DFT results

zinc-blende MgSe (space group F-43m), +3.6% shear, axes [001] and [110]
functional: DFT-HSE06
computed smallest direct gap: 3.520 eV
experiment: unstrained MgSe (zinc blende, F-43m): band gap = 4.05 eV (300 K)

PbGeO4 (space group Pnc2)
functional: DFT-r2SCAN
remark: without LO-TO splitting
highest zone-center phonon: 723 cm⁻¹

La5YSnSiC2 (space group Immm)
functional: DFT-PBEsol
volume: 26 Å³ per atom

MgAg2SiS4 (space group I-42m)
functional: B3PW91
computed band gap: 3.0 eV

Sr2GeO4 (space group I4/mmm)
functional: DFT-r2SCAN
density: 5.703 g/cm³
mean distance to the nearest neighbour: 2.074 Å
lattice constant a: 3.835 Å
lattice constant c: 12.35 Å
mean distance from the Ge site to its 6 nearest neighbours: 1.911 Å

Ge3C (space group R3m)
functional: DFT-PBEsol
bulk modulus: 91 GPa

AuPd2Sn2Sb (space group R-3m)
functional: DFT-PBEsol
remark: without LO-TO splitting
highest zone-center phonon: 164 cm⁻¹

ZrNH (space group F-43m)
functional: DFT-r2SCAN
volume: 10 Å³ per atom